Simulation summary

With r2SCAN, we obtain for BaSrCa2In2 (P-3m1) an optical absorption per unit volume of a small spherical particle in water between 400 and 700 nm of 30 μm²/μm³ and an optical absorption per unit volume of a small spherical particle in water between 700 and 1350 nm of 7.4 μm²/μm³.
Calculations on Ta3MnRu4 (Pmmm) with r2SCAN yield a crystallographic density D_x of 13.6 g cm⁻³.
With r2SCAN, we obtain for TiNbZnSn (Pmmm, #47) a C11 of 173 GPa, a C12 of 124 GPa, a C13 of 96.8 GPa, a C22 of 182 GPa, a C23 of 101 GPa and a C33 of 208 GPa.
Calculations on HfTi₂PtN (P4/mmm, #123) with r2SCAN yield an electronic DOS at the Fermi energy of 0.49 per eV per atom.
With r2SCAN+rVV10, we obtain for CmIBr₂ (C2/m, #12) a principal EFG component V_zz at the I site of -13.4 ×10²¹ V/m², an iodine electric field gradient (EFG) asymmetry parameter of 0.11, a modulus of the iodine nuclear quadrupole coupling e²Qq/h of 223 MHz, a highest I NQR frequency of 66.8 MHz, a principal EFG component V_zz at the Br site of -8.56 ×10²¹ V/m² and a bromine electric field gradient (EFG) asymmetry parameter of 0.27.
Calculations on CaAu (Pnma) with r2SCAN yield a shortest Au–Au distance of 2.90 Å and a distance between the nearest calcium and gold atoms of 3.08 Å.
Calculations on NiRe2O8 (C2/m) with r2SCAN+U+rVV10 yield a net spin moment of 0.18 μ_B/atom.
With r2SCAN, we obtain for YPtP (P6̄m2, #187) a reflectivity for light of wavelength 450 nm of 36 %, a reflectivity for light of wavelength 550 nm of 39 %, a reflectivity for light of wavelength 633 nm of 46 % and a reflectivity for light of wavelength 650 nm of 46 %.
Calculations on MgTi₃Co₄ (R3̄m, #166) with r2SCAN yield a cell volume per atom of 13.2 Å3/atom.
With r2SCAN, we obtain for MoNiGe (Pnma, #62) a Ge 4p orbital occupancy per atom of 3.0 and a germanium 4p band centre (filled states only, Fermi level at zero) of -4.50 eV.
With r2SCAN, we obtain for ordered W₀.₅Mo₀.₅Si₂ (C2/m, #12) a principal EFG component V_zz at the W site of -16.8 ×10²¹ V/m², a tungsten electric field gradient (EFG) asymmetry parameter of 0.02, a principal EFG component V_zz at the Mo site of -7.18 ×10²¹ V/m², a molybdenum electric field gradient (EFG) asymmetry parameter of 0.01, a modulus of the molybdenum nuclear quadrupole coupling e²Qq/h of 3.82 MHz and a highest Mo NQR frequency of 1.15 MHz.
Calculations on MgZnGe (Pnma, #62) with r2SCAN yield a mean net atomic charge of Mg from Bader analysis of 1.60 e, a mean net atomic charge of Zn from Bader analysis of 0.06 e and a mean net atomic charge of Ge from Bader analysis of -1.66 e.
Calculations on YNi₄Cu₈ (I4/mmm, #139) with r2SCAN yield a shortest Ni–Ni distance of 2.38 Å, a distance between the nearest nickel and copper atoms of 2.39 Å, a shortest Cu–Cu distance of 2.44 Å and a distance between the nearest yttrium and copper atoms of 2.91 Å.
Calculations on AgPSe₄ (P1̄, #2) with r2SCAN+rVV10 yield a calculated volume deformation potential of the minimum direct band gap of 1.03 eV and a bulk modulus of 11.4 GPa.
With r2SCAN, we obtain for MnRhCuAu (I-4m2) a principal EFG component V_zz at the Cu site of -1.69 ×10²¹ V/m², a copper electric field gradient (EFG) asymmetry parameter of 0.16, a modulus of the copper nuclear quadrupole coupling e²Qq/h of 8.97 MHz and a highest Cu NQR frequency of 4.50 MHz.
With r2SCAN+rVV10, we obtain for CdZnCl4 (C2/m) an energy above the hull (EAH) of 22 meV per atom, an E_coh of 2.78 eV/atom and a crystallographic density D_x of 3.87 g cm⁻³.